Calculated properties

Calculations on MgZrIrRh (F-43m) with SevenNet-l3i5 (machine-learned potential) yield a polycrystalline shear modulus in the Voigt-Reuss-Hill approximation of 37.40 GPa, a Young's modulus (Voigt–Reuss–Hill average) of 104.2 GPa, an elastic stiffness c11 of 182.8 GPa, an elastic stiffness c12 of 151.6 GPa, an elastic stiffness c44 of 66.22 GPa and a Voigt-Reuss-Hill Poisson ratio ν_VRH of 0.393.
With DFT-PBEsol, we obtain for double perovskite strontium aluminum tantalate (#225) a polycrystalline shear modulus in the Voigt-Reuss-Hill approximation of 114.7 GPa, a Young's modulus (Voigt–Reuss–Hill average) of 284.9 GPa, an elastic stiffness c11 of 322.7 GPa, an elastic stiffness c12 of 114.1 GPa, an elastic stiffness c44 of 122.2 GPa and a Voigt-Reuss-Hill Poisson ratio ν_VRH of 0.241.
With DFT-PBEsol, we obtain for ordered CoPSe0.5S0.5 (#4) a polycrystalline shear modulus in the Voigt-Reuss-Hill approximation of 127.8 GPa, a Young's modulus (Voigt–Reuss–Hill average) of 305.8 GPa, a highest zone-center phonon frequency of the computed cell of 439.0 cm⁻¹, a formation energy referenced to the P213 phases of CoPS and CoPSe of 15.81 meV per atom, a Voigt-Reuss-Hill Poisson ratio ν_VRH of 0.197 and a polycrystalline longitudinal sound velocity of 7.501 km s⁻¹.
With DFT-HSE06, we obtain for LiScCuAl (#216) a polycrystalline shear modulus in the Voigt-Reuss-Hill approximation of 67.08 GPa, a Young's modulus (Voigt–Reuss–Hill average) of 157.8 GPa, an elastic stiffness c11 of 143.7 GPa, an elastic stiffness c12 of 50.12 GPa, an elastic stiffness c44 of 85.42 GPa and a Voigt-Reuss-Hill Poisson ratio ν_VRH of 0.176.
Calculations on magnesium metagermanate (MgGeO3) (#155) with DFT-PBEsol yield a polycrystalline shear modulus in the Voigt-Reuss-Hill approximation of 103.0 GPa, a Young's modulus (Voigt–Reuss–Hill average) of 260.7 GPa, an elastic stiffness c11 of 323.2 GPa, an elastic stiffness c12 of 130.7 GPa and an elastic stiffness c13 of 101.3 GPa.
With MACE-MPA-0 (machine-learned potential), we obtain for Ag2CuAl (#47) a polycrystalline shear modulus in the Voigt-Reuss-Hill approximation of 29.88 GPa, a Young's modulus (Voigt–Reuss–Hill average) of 81.08 GPa, a Voigt-Reuss-Hill Poisson ratio ν_VRH of 0.357, a polycrystalline longitudinal sound velocity of 4.063 km s⁻¹, a speed of sound (shear waves, polycrystal) of 1.917 km s⁻¹ and a Debye temperature derived from elastic moduli of 256.8 K.
With PET-OMat-S (machine-learned potential), we obtain for CoPt2NiAl4 (#65) a polycrystalline shear modulus in the Voigt-Reuss-Hill approximation of 45.61 GPa, a Young's modulus (Voigt–Reuss–Hill average) of 125.8 GPa, a Voigt-Reuss-Hill Poisson ratio ν_VRH of 0.379, a polycrystalline longitudinal sound velocity of 4.926 km s⁻¹, a speed of sound (shear waves, polycrystal) of 2.178 km s⁻¹ and a Debye temperature derived from elastic moduli of 309.0 K.
Calculations on Zn3TaVO8 (#36) with PET-OMAD-S (machine-learned potential) yield a polycrystalline shear modulus in the Voigt-Reuss-Hill approximation of 43.56 GPa, a Young's modulus (Voigt–Reuss–Hill average) of 115.8 GPa, a highest zone-center phonon frequency of the computed cell of 868.5 cm⁻¹, a formation energy referenced to the Cmce phases of Zn3V2O8 and Zn3Ta2O8 of 1.247 meV per atom, a Voigt-Reuss-Hill Poisson ratio ν_VRH of 0.329 and a polycrystalline longitudinal sound velocity of 5.289 km s⁻¹.
Calculations on ordered Hg0.125Zn0.875S0.75Se0.25 (#156) with PET-OMAD-S (machine-learned potential) yield a polycrystalline shear modulus in the Voigt-Reuss-Hill approximation of 29.12 GPa, a Young's modulus (Voigt–Reuss–Hill average) of 76.70 GPa, an elastic stiffness c11 of 109.0 GPa, an elastic stiffness c12 of 52.97 GPa, an elastic stiffness c13 of 43.21 GPa and an elastic stiffness c33 of 131.9 GPa.
Calculations on LiAlTe2O8 (#12) with SevenNet-0+D3(BJ) (machine-learned potential) yield a polycrystalline shear modulus in the Voigt-Reuss-Hill approximation of 33.41 GPa, a Young's modulus (Voigt–Reuss–Hill average) of 81.42 GPa, a Voigt-Reuss-Hill Poisson ratio ν_VRH of 0.219, a polycrystalline longitudinal sound velocity of 4.413 km s⁻¹, a speed of sound (shear waves, polycrystal) of 2.649 km s⁻¹ and a Debye temperature derived from elastic moduli of 379.8 K.
With PET-MAD-S 1.6 (machine-learned potential), we obtain for LaYSc2Au4Ga4 (#12) a polycrystalline shear modulus in the Voigt-Reuss-Hill approximation of 39.66 GPa, a Young's modulus (Voigt–Reuss–Hill average) of 103.2 GPa, a highest zone-center phonon frequency of the computed cell of 217.8 cm⁻¹, a formation energy referenced to the P-3m1 phases of YScAu2Ga2 and LaScAu2Ga2 of 10.62 meV per atom, a Voigt-Reuss-Hill Poisson ratio ν_VRH of 0.301 and a polycrystalline longitudinal sound velocity of 3.842 km s⁻¹.
Calculations on In5As3S3 (Pmm2) with DFT-PBEsol yield a polycrystalline shear modulus in the Voigt-Reuss-Hill approximation of 13.68 GPa, a Young's modulus (Voigt–Reuss–Hill average) of 35.85 GPa, a Voigt-Reuss-Hill Poisson ratio ν_VRH of 0.311, a polycrystalline longitudinal sound velocity of 3.222 km s⁻¹, a speed of sound (shear waves, polycrystal) of 1.689 km s⁻¹ and a Debye temperature derived from elastic moduli of 184.8 K.
With DFT-PBEsol, we obtain for ordered AuSeI0.25Br0.75 (#1) a polycrystalline shear modulus in the Voigt-Reuss-Hill approximation of 9.22 GPa, a Young's modulus (Voigt–Reuss–Hill average) of 23.74 GPa, a Voigt-Reuss-Hill Poisson ratio ν_VRH of 0.287, a polycrystalline longitudinal sound velocity of 2.066 km s⁻¹ and a speed of sound (shear waves, polycrystal) of 1.129 km s⁻¹.
With Stillinger-Weber (force field), we obtain for ordered Cd0.625Hg0.375S (#156) a polycrystalline shear modulus in the Voigt-Reuss-Hill approximation of 34.27 GPa, a Young's modulus (Voigt–Reuss–Hill average) of 87.20 GPa, an elastic stiffness c11 of 112.0 GPa, an elastic stiffness c12 of 41.17 GPa, an elastic stiffness c13 of 37.65 GPa and an elastic stiffness c33 of 117.2 GPa.
Calculations on Zn4PbGeO8 (#216) with PET-MAD-S 1.6 (machine-learned potential) yield a polycrystalline shear modulus in the Voigt-Reuss-Hill approximation of 45.50 GPa, a Young's modulus (Voigt–Reuss–Hill average) of 124.8 GPa, an elastic stiffness c11 of 198.4 GPa, an elastic stiffness c12 of 144.8 GPa, an elastic stiffness c44 of 64.92 GPa and a Voigt-Reuss-Hill Poisson ratio ν_VRH of 0.372.
Calculations on In4GaN5 (R-3m) with PET-MAD-S 1.6 (machine-learned potential) yield a polycrystalline shear modulus in the Voigt-Reuss-Hill approximation of 89.89 GPa, a Young's modulus (Voigt–Reuss–Hill average) of 233.9 GPa, an elastic stiffness c11 of 330.4 GPa, an elastic stiffness c12 of 157.8 GPa, an elastic stiffness c13 of 98.34 GPa and an elastic stiffness c33 of 391.0 GPa.
With PET-OMat-S (machine-learned potential), we obtain for CrFeCoSn (F-43m) a polycrystalline shear modulus in the Voigt-Reuss-Hill approximation of 36.95 GPa, a Young's modulus (Voigt–Reuss–Hill average) of 101.7 GPa, an elastic stiffness c11 of 156.8 GPa, an elastic stiffness c12 of 128.0 GPa, an elastic stiffness c44 of 67.94 GPa and a Voigt-Reuss-Hill Poisson ratio ν_VRH of 0.377.
Calculations on HfTiAl4 (F-43m) with PET-MAD-S 1.6 (machine-learned potential) yield a polycrystalline shear modulus in the Voigt-Reuss-Hill approximation of 95.78 GPa, a Young's modulus (Voigt–Reuss–Hill average) of 222.8 GPa, an elastic stiffness c11 of 244.8 GPa, an elastic stiffness c12 of 43.09 GPa, an elastic stiffness c44 of 92.52 GPa and a Voigt-Reuss-Hill Poisson ratio ν_VRH of 0.163.
Calculations on LaAgCdAs2 (#156) with PET-OMat-S (machine-learned potential) yield a polycrystalline shear modulus in the Voigt-Reuss-Hill approximation of 26.14 GPa, a Young's modulus (Voigt–Reuss–Hill average) of 68.71 GPa, an elastic stiffness c11 of 114.4 GPa, an elastic stiffness c12 of 38.20 GPa, an elastic stiffness c13 of 37.79 GPa and an elastic stiffness c33 of 99.47 GPa.
With DFT-r2SCAN, we obtain for tin (Sn) (#63) a polycrystalline shear modulus in the Voigt-Reuss-Hill approximation of 20.27 GPa, a Young's modulus (Voigt–Reuss–Hill average) of 51.54 GPa, a Voigt-Reuss-Hill Poisson ratio ν_VRH of 0.271, a theoretical Vickers hardness (Hv, empirical model) of 3.061 GPa, a polycrystalline longitudinal sound velocity of 3.533 km s⁻¹ and a speed of sound (shear waves, polycrystal) of 1.980 km s⁻¹. In experiments on Sn (I41/amd), the Vickers hardness is 7 kgf/mm², or 0.069 GPa (microhardness) and the longitudinal speed of sound is 3.32 km/s (298 K). In experiments on Sn (body-centred tetragonal, I41/amd), the Young's modulus is 55 GPa. In experiments on Sn (tetragonal, I41/amd), the shear modulus is 20.4 GPa (polycrystal) and the Poisson's ratio is 0.33 (298 K). In experiments on Sn (β-Sn (white), I41/amd), the transverse speed of sound is 1650 m/s, or 1.65 km/s (293 K).
Calculations on Cd5HgSe2Te4 (#5) with DFT-PBEsol yield a polycrystalline shear modulus in the Voigt-Reuss-Hill approximation of 14.25 GPa, a Young's modulus (Voigt–Reuss–Hill average) of 38.61 GPa, a highest zone-center phonon frequency of the computed cell of 171.6 cm⁻¹, a formation energy referenced to the I-4m2 phases of Hg3SeTe2 and Cd3SeTe2 of 5.197 meV per atom, a Voigt-Reuss-Hill Poisson ratio ν_VRH of 0.355 and a polycrystalline longitudinal sound velocity of 3.206 km s⁻¹.
Calculations on CsCdSb (#194) with MACE-MPA-0+D3(BJ) (machine-learned potential) yield a polycrystalline shear modulus in the Voigt-Reuss-Hill approximation of 12.65 GPa, a Young's modulus (Voigt–Reuss–Hill average) of 31.60 GPa, an elastic stiffness c11 of 54.73 GPa, an elastic stiffness c12 of 25.68 GPa, an elastic stiffness c13 of 7.34 GPa and an elastic stiffness c33 of 23.68 GPa.
With PET-MAD-S 1.6 (machine-learned potential), we obtain for Hg3Zn3S4Se2 (#156) a polycrystalline shear modulus in the Voigt-Reuss-Hill approximation of 19.98 GPa, a Young's modulus (Voigt–Reuss–Hill average) of 53.85 GPa, an elastic stiffness c11 of 83.05 GPa, an elastic stiffness c12 of 46.06 GPa, an elastic stiffness c13 of 40.67 GPa and an elastic stiffness c33 of 113.7 GPa.
With PET-MAD-S 1.6+D3(BJ) (machine-learned potential), we obtain for CaBiSbF8 (#8) a polycrystalline shear modulus in the Voigt-Reuss-Hill approximation of 20.47 GPa, a Young's modulus (Voigt–Reuss–Hill average) of 54.57 GPa, a Voigt-Reuss-Hill Poisson ratio ν_VRH of 0.333, a polycrystalline longitudinal sound velocity of 3.931 km s⁻¹, a speed of sound (shear waves, polycrystal) of 1.967 km s⁻¹ and a Debye temperature derived from elastic moduli of 266.9 K.
With EAM (force field), we obtain for Al3W2Mo (P2/m) a polycrystalline shear modulus in the Voigt-Reuss-Hill approximation of 43.08 GPa, a Young's modulus (Voigt–Reuss–Hill average) of 114.0 GPa, a Voigt-Reuss-Hill Poisson ratio ν_VRH of 0.323, a polycrystalline longitudinal sound velocity of 4.307 km s⁻¹, a speed of sound (shear waves, polycrystal) of 2.203 km s⁻¹ and a Debye temperature derived from elastic moduli of 285.9 K.
Calculations on Zr6Al2P (#189) with PET-MAD-S 1.6 (machine-learned potential) yield a polycrystalline shear modulus in the Voigt-Reuss-Hill approximation of 44.72 GPa, a Young's modulus (Voigt–Reuss–Hill average) of 117.0 GPa, an elastic stiffness c11 of 161.3 GPa, an elastic stiffness c12 of 57.96 GPa, an elastic stiffness c13 of 84.37 GPa and an elastic stiffness c33 of 135.7 GPa.
With PET-MAD-S 1.6 (machine-learned potential), we obtain for ordered Mg0.4Zn0.6S0.2Te0.8 (#160) a polycrystalline shear modulus in the Voigt-Reuss-Hill approximation of 18.59 GPa, a Young's modulus (Voigt–Reuss–Hill average) of 48.87 GPa, an elastic stiffness c11 of 71.76 GPa, an elastic stiffness c12 of 29.46 GPa, an elastic stiffness c13 of 26.30 GPa and an elastic stiffness c33 of 88.03 GPa.
Calculations on ordered AgGa0.5Al0.5O2 (#51) with DFT-PBEsol yield a polycrystalline shear modulus in the Voigt-Reuss-Hill approximation of 56.23 GPa, a Young's modulus (Voigt–Reuss–Hill average) of 151.3 GPa, a Voigt-Reuss-Hill Poisson ratio ν_VRH of 0.345, a polycrystalline longitudinal sound velocity of 5.905 km s⁻¹ and a speed of sound (shear waves, polycrystal) of 2.869 km s⁻¹.
Calculations on RbCdIrCl6 (P312) with DFT-PBEsol yield a polycrystalline shear modulus in the Voigt-Reuss-Hill approximation of 7.43 GPa, a Young's modulus (Voigt–Reuss–Hill average) of 19.64 GPa, an elastic stiffness c11 of 38.51 GPa, an elastic stiffness c12 of 20.03 GPa, an elastic stiffness c13 of 11.45 GPa and an elastic stiffness c33 of 18.47 GPa.
With MACE-MPA-0 (machine-learned potential), we obtain for Hf8In (#139) a polycrystalline shear modulus in the Voigt-Reuss-Hill approximation of 41.57 GPa, a Young's modulus (Voigt–Reuss–Hill average) of 111.1 GPa, an elastic stiffness c11 of 173.5 GPa, an elastic stiffness c12 of 62.68 GPa, an elastic stiffness c13 of 101.5 GPa and an elastic stiffness c33 of 137.0 GPa.
Calculations on ordered In0.25Ga0.75P0.75Sb0.25 (#156) with AM05 yield a polycrystalline shear modulus in the Voigt-Reuss-Hill approximation of 36.86 GPa, a Young's modulus (Voigt–Reuss–Hill average) of 93.02 GPa, an elastic stiffness c11 of 115.7 GPa, an elastic stiffness c12 of 45.89 GPa, an elastic stiffness c13 of 29.70 GPa and an elastic stiffness c33 of 144.6 GPa.
With PET-OMat-S (machine-learned potential), we obtain for Cu6TaVTe8 (P-4m2) a polycrystalline shear modulus in the Voigt-Reuss-Hill approximation of 18.17 GPa, a Young's modulus (Voigt–Reuss–Hill average) of 45.29 GPa, an elastic stiffness c11 of 55.42 GPa, an elastic stiffness c12 of 17.27 GPa, an elastic stiffness c13 of 17.14 GPa and an elastic stiffness c33 of 53.86 GPa.